{"compound": "Rb₂U₂O₇ (rubidium diuranate)", "space_group": "P2₁/c, monoclinic", "method": "r2SCAN shifted to the HSE06 gap", "long-wavelength index of refraction": 1.91, "electronic dielectric constant": 3.64, "n(589 nm)": 1.96, "Δn (long-wavelength limit)": 0.073, "Δn at 589 nm": 0.055, "Abbe number": 23}
{"compound": "Ba8V7O22", "space_group": "C2/m", "method": "r2SCAN+U shifted to the HSE06 gap", "long-wavelength index of refraction": 2.15, "electronic dielectric constant": 4.64, "n(589 nm)": 2.70, "Δn (long-wavelength limit)": 0.180, "Δn at 589 nm": 1.148, "direct absorption onset at α = 1 μm⁻¹ [eV]": 2.18}
{"compound": "C₂H₄N₂O₄", "space_group": "P1̄, triclinic", "method": "r2SCAN+rVV10 shifted to the HSE06 gap", "long-wavelength index of refraction": 1.62, "electronic dielectric constant": 2.62, "n(589 nm)": 1.64, "Δn (long-wavelength limit)": 0.336, "Δn at 589 nm": 0.356, "Abbe number": 41}
{"compound": "HoAgSe₂", "space_group": "P2₁2₁2₁, orthorhombic", "method": "r2SCAN shifted to the HSE06 gap", "long-wavelength index of refraction": 2.71, "electronic dielectric constant": 7.35, "n(589 nm)": 2.99, "Δn (long-wavelength limit)": 0.091, "Δn at 589 nm": 0.098, "direct absorption onset at α = 1 μm⁻¹ [eV]": 2.67}
{"compound": "C₂₂H₁₈O₈", "space_group": "P1̄, triclinic", "method": "r2SCAN+rVV10 shifted to the HSE06 gap", "long-wavelength index of refraction": 1.82, "electronic dielectric constant": 3.30, "n(589 nm)": 1.88, "Δn (long-wavelength limit)": 0.295, "Δn at 589 nm": 0.346, "Abbe number": 16}
{"compound": "CeHg₂F₈", "space_group": "I4̄2m, tetragonal", "method": "r2SCAN shifted to the HSE06 gap", "long-wavelength index of refraction": 1.73, "electronic dielectric constant": 3.00, "n(589 nm)": 1.78, "Δn (long-wavelength limit)": 0.002, "Δn at 589 nm": 0.002, "Abbe number": 19}
{"compound": "Rb₂CuFe(CN)₆", "space_group": "I4/mmm, tetragonal", "method": "r2SCAN shifted to the HSE06 gap", "long-wavelength index of refraction": 1.69, "electronic dielectric constant": 2.84, "n(589 nm)": 1.71, "Δn (long-wavelength limit)": 0.036, "Δn at 589 nm": 0.039, "Abbe number": 45}
{"compound": "gillardite (Cu₃Ni(OH)₆Cl₂)", "method": "r2SCAN+U shifted to the HSE06 gap", "long-wavelength index of refraction": 1.80, "electronic dielectric constant": 3.24, "n(589 nm)": 1.84, "Δn (long-wavelength limit)": 0.079, "Δn at 589 nm": 0.101, "Abbe number": 27}
{"compound": "NaAgZn2Cl6", "space_group": "C2/c", "method": "r2SCAN+rVV10 shifted to the HSE06 gap", "long-wavelength index of refraction": 1.75, "electronic dielectric constant": 3.08, "n(589 nm)": 1.78, "Δn (long-wavelength limit)": 0.018, "Δn at 589 nm": 0.021, "Abbe number": 40}
{"compound": "CuPtCl6", "space_group": "C2/m", "method": "r2SCAN+rVV10 shifted to the HSE06 gap", "long-wavelength index of refraction": 2.31, "electronic dielectric constant": 5.35, "n(589 nm)": 2.64, "Δn (long-wavelength limit)": 0.024, "Δn at 589 nm": 0.353, "direct absorption onset at α = 1 μm⁻¹ [eV]": 1.67}
{"compound": "ordered MnI₀.₅Br₁.₅", "space_group": "P3̄m1, trigonal", "method": "r2SCAN+U+rVV10 shifted to the HSE06 gap", "long-wavelength index of refraction": 2.01, "electronic dielectric constant": 4.04, "n(589 nm)": 2.07, "Δn (long-wavelength limit)": 0.040, "Δn at 589 nm": 0.046, "Abbe number": 25}
{"compound": "UO2I", "space_group": "Cmcm", "method": "r2SCAN+rVV10 shifted to the HSE06 gap", "long-wavelength index of refraction": 2.38, "electronic dielectric constant": 5.65, "n(589 nm)": 2.72, "Δn (long-wavelength limit)": 0.335, "Δn at 589 nm": 0.728, "direct absorption onset at α = 1 μm⁻¹ [eV]": 2.27}